DFT results

Formula  Space group  System  Theory  Remark  Result  lab value
O6Pb2SiTi  #225  -  PBEsol  -  aggregate shear-wave velocity V_S 3.538 km/s; Debye temperature from elastic constants 526.6 K  -
rock salt scandium nitride  -  -  PBEsol  -  ΔH_f -2.08 eV atom⁻¹  formation enthalpy -284.5 kJ/mol (single crystal, 298 K)
F2TeV  #123  -  WC  not the ground state; without LO-TO splitting  maximum zone-center phonon frequency (no LO-TO splitting) 604 cm^-1  -
BInSb2  #156  -  PET-OMat-S (machine-learned potential)  -  bulk modulus K 46 GPa  -
Nb2CN  Pmmm  Pmmm order  PBEsol  doubtful  electronic DOS in a window of about ±0.4 eV centered on the Fermi energy 0.445 states/eV per atom  -
MgPbO2  -  sheet, -1.5% biaxial strain in its plane  PBE0@PBE  doubtful  CBM depth below vacuum 0.94 eV  -
B2C2Cd3Ge3  #187  at 6 GPa  PBEsol  -  V/N 14.5 A^3/atom  -
ZrMoN2  P-6  -  PBE  doubtful: it includes the strain energy of another functional's geometry  ΔH_f -1.01 eV atom⁻¹  -